{"compound": "ordered Hf0.5Zr0.5O2", "space_group": "I41/a", "method": "r²SCAN", "total-energy difference E − E_Pban [meV atom⁻¹]": 0.290}